We ran r2SCAN+rVV10 on rescaled r2SCAN geometries on Br bound to the Ni vacancy in trigonal Al3Ni2 [No. 164] (remark: not checked against measurements; the lowest interstitial has a host atom off its site, which may take a high barrier to reach) and found that its log₁₀ c_v for 50% Br trapping at 100 °C (c_v in vacancies per host atom) is -20.0, its log₁₀ c_v for 50% Br trapping at 400 °C (c_v in vacancies per host atom) is -11.0 and its log₁₀ c_v for 50% Br trapping at 800 °C (c_v in vacancies per host atom) is -6.7.
We ran PBEsol on rescaled r2SCAN geometries on Br trapped at a vacancy of Hf in HfN [Fm-3m] (remark: not checked against measurements; the small cell strains the interstitial, raising its energy) and found that its log₁₀ c_v for 50% Br trapping at 100 °C (c_v in vacancies per host atom) is -71.8, its log₁₀ c_v for 50% Br trapping at 400 °C (c_v in vacancies per host atom) is -40.0 and its log₁₀ c_v for 50% Br trapping at 800 °C (c_v in vacancies per host atom) is -25.3.
When Br bound to the Ni vacancy in cubic Ni3Si [No. 221] is calculated with PBEsol on rescaled r2SCAN geometries (remark: not checked against measurements; the small cell strains the interstitial, raising its energy), the log₁₀ c_v for 50% Br trapping at 100 °C (c_v in vacancies per host atom) is -63.1, the log₁₀ c_v for 50% Br trapping at 400 °C (c_v in vacancies per host atom) is -34.9 and the log₁₀ c_v for 50% Br trapping at 800 °C (c_v in vacancies per host atom) is -21.8.